Calculated properties

cobalt disilicide (CoSi2) (space group Fm-3m, no. 225), Nb_i
functional: LAK + defect scattering theory
remark: not checked against measurements
residual resistivity increase per at.% of defects, dilute limit: 9.09 μΩ cm per at.%

titanium disilicide (TiSi2) (space group Fddd, no. 70), Zn_Ti, a < b < c axis setting
functional: LAK + defect scattering theory
remark: not checked against measurements
Δρ0,avg/c in the dilute limit: 34.8 μΩ cm per at.%

CoSi (space group P213), Si vacancy
functional: r²SCAN + defect scattering theory
remark: not checked against measurements; only the initial slope, as a whole at.% may add far less; may not be converged with the cell's size; it's magnetic in only some functionals
residual resistivity increase per at.% of defects, dilute limit: 1110 μΩ cm per at.%

nickel monoaluminide (NiAl) (space group Pm-3m, no. 221), Ge_Ni
functional: PBEsol + defect scattering theory
remark: not checked against measurements
residual resistivity increase per at.% of defects, dilute limit: 4.26 μΩ cm per at.%